DFT-r2SCAN gives decohesion at a (111) layer of chromium atoms substituting for rhodium in Rh in Fm$\bar{3}$m, no. 225 (4.0 Cr per nm² or 1 per 4 primitive cells of the plane, neutral cell, cut between atomic planes 2.19 Å apart) (remark: r2SCAN probably overstates the clean faces' magnetism) a cleavage stress σ at an opening of 0.25 Å (unrelaxed) of 28.7 GPa, a cleavage stress σ at an opening of 0.45 Å (unrelaxed) of 34.1 GPa, a cleavage stress σ at an opening of 0.65 Å (unrelaxed) of 32.5 GPa, a cleavage stress σ at an opening of 0.9 Å (unrelaxed) of 27.0 GPa, a cleavage stress σ at an opening of 1.4 Å (unrelaxed) of 15.4 GPa and a cleavage stress σ at an opening of 2.2 Å (unrelaxed) of 5.14 GPa.
r2SCAN on HSE06 geometries predicts that a N atom occupying an O lattice site complexed with a N atom occupying an O lattice site in rutile GeO$_2$ (charge +1, spin 1/2, about C1 symmetry, nucleus: O with 3 Ge at 1.87 to 1.92 Å, 2.46 Å from the atom with the most spin) (remark: this charge is never the stable one) has a ¹⁷O C$_Q$ of 6.88 MHz and a spin-up minus spin-down electron count in the atom's Voronoi cell of 0.067 electrons.
PBEsol on r2SCAN geometries predicts that Ir migration by the interstitial mechanism in MoSi2 in I4/mmm (remark: not checked against measurements; may not be converged with the cell's size) has a formation energy of the highest transition state for Ir migration, referenced to bulk Ir of 7.70 eV.
r2SCAN with semicore states gives an O atom (bonded to 1 In, 1 Ga and 2 Zn at 1.89 to 2.13 Å) in In-Ga-Zn oxide (amorphous, 3:2:1 metal atomic ratio) (defect-free, quenched sample 8) (remark: such values missed their lab check; a learned potential made the glass) a ¹⁷O quadrupolar coupling constant C_Q of 2.58 MHz.